First-principles data

BaHfSb2O8 (C2/m), on the lattice of BaHfAs2O8; LDA (remark: doubtful); hole conductivity effective mass (directional harmonic mean): 2.540 m0